Rb<sub>2</sub>Bi<sub>2</sub>(SeO<sub>3</sub>)<sub>3</sub>F<sub>2</sub> in Cm, rubidium on the bismuth site (Rb<sub>Bi</sub>), Wyckoff site 2a, x = 0.71, y = 0, z = 0.18 / r²SCAN with HSE06 band edges (remark: further charges may be stable) / no. of unpaired e⁻ (charge -1) 1 / no. of unpaired e⁻ (charge -2) 0.00
cadmium silicon phosphide in I-42d, phosphorus on the silicon site (P<sub>Si</sub>), at the defect's most favorable μ limit / r²SCAN with HSE06 band edges / formation energy with the Fermi level at midgap 0.75 eV
wurtzite aluminum nitride, diffusion of aluminum-site scandium via aluminum vacancies, triply negative / DFT-r2SCAN / migration energy for two-dimensional diffusion in the (0 0 1) plane 2.49 eV / energy of the highest-lying transition state in which the impurity atom moves 1.36 eV / upper-bound estimate of the three-dimensional migration energy barrier 2.72 eV
C<sub>0.067</sub>Sn<sub>0.933</sub> in Fd-3m, random-alloy phase / DFT-r2SCAN / average Sn–Sn nearest-neighbor distance 2.84 Å / avg. NN spacing (Sn–C) 2.26 Å / average C–C nearest-neighbor distance 3.87 Å
ilmenite-type MgSnO3 in R-3, (01-12) surface, ending in 2 O over MgSn / DFT-r2SCAN / energy of occupied surface states above the valence band maximum 0.64 eV / onset of empty surface states below the bulk CB edge 0.23 eV / direction-averaged surface stress (tensile positive) 0.3 N/m
YNiGe(001) surface in Pnma, NiGe-terminated, with NiGe beneath / DFT-r2SCAN / vacuum work function 4.66 eV
clinopyroxene CaZnGe<sub>2</sub>O<sub>6</sub>, zinc-site vacancy (V<sub>Zn</sub>) / DFT-HSE06 / trap level E<sub>t</sub> − E<sub>v</sub> (2+/+) 1.09 eV / trap depth E<sub>c</sub> − E<sub>t</sub> (2+/+) 3.41 eV
CaTe3O8 in C2/c, Te vacancy, site 8f at 0.22 0.09 0.86 / DD-RSH-CAM / trap level E<sub>t</sub> − E<sub>v</sub> (2-/4-) 2.34 eV / trap depth E<sub>c</sub> − E<sub>t</sub> (2-/4-) 2.32 eV
hexagonal gallium(III) nitride, aluminum-for-gallium substitution adjacent to an interstitial hydrogen atom (Al<sub>Ga</sub>–H<sub>i</sub>) / DFT-HSE06 / complex binding energy (isolated defects minus complex) for E<sub>F</sub> at the VBM 0.02 eV / complex binding energy (isolated defects minus complex) for E<sub>F</sub> at midgap 0.02 eV / complex binding energy (isolated defects minus complex) for E<sub>F</sub> at the CBM 0.15 eV / complex binding energy (isolated defects minus complex) for neutral defects 0.02 eV
RbZn<sub>4</sub>(BO<sub>3</sub>)<sub>3</sub>(101) surface in P2/c, terminated by 2 O, with Zn and B beneath, from the bulk band edges / DFT-r2SCAN / electron affinity (EA) 3.26 eV
MgTa<sub>2</sub>Ir<sub>3</sub>Sb<sub>3</sub> in Cc, arsenic-for-antimony substitution (As<sub>Sb</sub>), at (0.27, 0.42, 0.75) on Wyckoff site 4a, growth optimized to form this defect / r²SCAN with HSE06 band edges / formation energy with the Fermi level at midgap 0.30 eV
IrSbTe in P213, Ir vacancy / r²SCAN with HSE06 band edges / E<sub>ZPL</sub> (hole capture, initial charge -1) 0.73 eV / d<sub>FC</sub> (hole capture, initial charge state -1) 0.08 eV / peak emission energy E<sub>em</sub> for hole capture at charge -1 (if radiative) 0.65 eV / emission linewidth at 300 K for hole capture by the -1 charge state 0.15 eV
InGaAs2 in P-4m2, Si migration by the interstitial mechanism, ordered zinc-blende, charge +2 / DFT-r2SCAN / migration energy for two-dimensional diffusion in the (0 0 1) plane 0.77 eV / upper-bound estimate of the three-dimensional migration energy barrier 1.13 eV
Ti2Ni2AlBi in I-42d, N-on-Bi substitution / r²SCAN with HSE06 band edges / no. of unpaired e⁻ (charge 0) 0.00 / no. of unpaired e⁻ (charge -1) 1
Sr3B6O11F2 in P21, Cl on O's site, site 2a at 0.05 0.48 0.45 / r²SCAN with HSE06 band edges / trap level E<sub>t</sub> − E<sub>v</sub> (+/-) 4.75 eV / trap depth E<sub>c</sub> − E<sub>t</sub> (+/-) 2.50 eV
Ta3Nb5 in P4/mmm, (110) surface, ending in Ta3Nb5 over Ta3Nb5 / DFT-r2SCAN / vacuum work function 4.65 eV